{"formula": "hexagonal boron monoarsenide (BAs)", "sg": "P6_3/mmc, #194", "case": "+1% (0001) biaxial strain, out-of-plane dimension fixed", "xc": "LDA", "energy difference ΔE with respect to the unstrained lattice [meV atom⁻¹]": 4.945, "mean biaxial stress (tension positive) [GPa]": 4.532}
{"formula": "tetragonal TiTaNbCo9", "sg": "P4mm, #99", "case": "+3% (110) biaxial strain, out-of-plane dimension fixed", "xc": "MACE-MPA-0 (machine-learned potential)", "energy difference ΔE with respect to the unstrained lattice [meV atom⁻¹]": 32.29, "mean biaxial stress (tension positive) [GPa]": 13.46}
{"formula": "tetragonal BaSrW2O8", "sg": "I-4, #82", "case": "+2.25% (001) biaxial strain, out-of-plane dimension fixed", "xc": "LDA", "energy difference ΔE with respect to the unstrained lattice [meV atom⁻¹]": 8.790, "mean biaxial stress (tension positive) [GPa]": 3.921}
{"formula": "CdI2-type hafnium(IV) sulfide", "case": "under biaxial strain of -1% in the (0001) plane", "xc": "PET-MAD-S 1.6+D3(BJ) (machine-learned potential)", "energy difference ΔE with respect to the unstrained lattice [meV atom⁻¹]": 2.337, "mean biaxial stress (tension positive) [GPa]": -1.720}
{"formula": "monoclinic zirconium oxide", "case": "+2% (001) biaxial strain, out-of-plane dimension fixed", "xc": "PET-OMat-S (machine-learned potential)", "energy difference ΔE with respect to the unstrained lattice [meV atom⁻¹]": 13.69, "mean biaxial stress (tension positive) [GPa]": 8.557}
{"formula": "cubic Ba2HfRuO6", "sg": "Fm-3m, #225", "case": "uniaxial ε_[001] = +1.5%, ε⊥ = 0", "xc": "MACE-MPA-0 (machine-learned potential)", "energy difference ΔE with respect to the unstrained lattice [meV atom⁻¹]": 2.709, "uniaxial stress (tension positive) [GPa]": 3.999}
{"formula": "cubic MgCdGa4O8", "sg": "F-43m, #216", "case": "uniaxial ε_[110] = +2%, ε⊥ = 0", "xc": "MACE-MPA-0 (machine-learned potential)", "energy difference ΔE with respect to the unstrained lattice [meV atom⁻¹]": 3.546, "uniaxial stress (tension positive) [GPa]": 4.933}
{"formula": "rhombohedral gallium monophosphide (GaP)", "sg": "R-3m, #166", "case": "under biaxial strain of -2.4% in the (10-10) plane", "xc": "GFN1-xTB (tight binding)", "energy difference ΔE with respect to the unstrained lattice [meV atom⁻¹]": 11.33, "mean biaxial stress (tension positive) [GPa]": -3.301}
{"formula": "monoclinic AlB2N2P", "sg": "Cm, #8", "case": "under biaxial strain of -0.5% in the (001) plane", "xc": "r2SCAN+D3(BJ)", "energy difference ΔE with respect to the unstrained lattice [meV atom⁻¹]": 0.483, "mean biaxial stress (tension positive) [GPa]": -1.136}
{"formula": "cubic titanium(IV) oxide (TiO2)", "sg": "Fd-3m, #227", "case": "ε_[001] = -2.4%, uniaxial", "xc": "PET-MAD-S 1.6 (machine-learned potential)", "energy difference ΔE with respect to the unstrained lattice [meV atom⁻¹]": 1.261, "uniaxial stress (tension positive) [GPa]": -0.662}
{"formula": "orthorhombic Ni2AuAg", "sg": "Pmm2, #25", "case": "uniaxial ε_[100] = -3%, ε⊥ = 0", "xc": "EAM (force field)", "energy difference ΔE with respect to the unstrained lattice [meV atom⁻¹]": 8.453, "uniaxial stress (tension positive) [GPa]": -6.521}
{"formula": "trigonal YLuAl2O6", "sg": "P-3m1, #164", "case": "under biaxial strain of -2.4% in the (0001) plane", "xc": "PBEsol", "energy difference ΔE with respect to the unstrained lattice [meV atom⁻¹]": 11.23, "mean biaxial stress (tension positive) [GPa]": -6.736}
{"formula": "rutile tin(IV) oxide", "case": "under biaxial strain of +1% in the (001) plane", "xc": "PBE+D3", "energy difference ΔE with respect to the unstrained lattice [meV atom⁻¹]": 1.964, "mean biaxial stress (tension positive) [GPa]": 2.457}
{"formula": "monoclinic SnGeSiS6", "sg": "Cc, #9", "case": "-3% (001) biaxial strain, out-of-plane dimension fixed", "xc": "PET-OMat-S (machine-learned potential)", "energy difference ΔE with respect to the unstrained lattice [meV atom⁻¹]": 7.596, "mean biaxial stress (tension positive) [GPa]": -1.614}
{"formula": "monoclinic Ti4MoN5", "sg": "C2/m, #12", "case": "under biaxial strain of -3% in the (001) plane", "xc": "GFN1-xTB (tight binding)", "energy difference ΔE with respect to the unstrained lattice [meV atom⁻¹]": 17.91, "mean biaxial stress (tension positive) [GPa]": -9.934}
{"formula": "In3Ga3N4Sb2", "sg": "Cm", "case": "+3% biaxial strain in the (100) plane, other dimensions held", "xc": "PBEsol", "remark": "doubtful", "energy difference ΔE with respect to the unstrained lattice [meV atom⁻¹]": 16.42}